{"formula": "BH2OC(CH3)(CHC(CH3)(O)) adsorbed on Ru(10-15)", "xc": "rev-vdW-DF2", "ΔE_ZPE upon adsorption [eV]": -0.15, "net atoms-in-molecules (AIM) charge of the adsorbate [e]": -0.87, "adsorption-induced work function change at a coverage of one adsorbate per 1.35 nm² [eV]": -0.22, "top harmonic vibrational frequency of the adsorbed species [cm-1]": 3039}
{"formula": "WBr4 adsorbed on the W(110) surface", "xc": "rev-vdW-DF2", "remark": "some starts fell apart, so it may be short-lived", "ΔE_ZPE upon adsorption [eV]": 0.02, "net atoms-in-molecules (AIM) charge of the adsorbate [e]": -1.26, "adsorption-induced work function change at a coverage of one adsorbate per 1.14 nm² [eV]": -0.56, "top harmonic vibrational frequency of the adsorbed species [cm-1]": 211}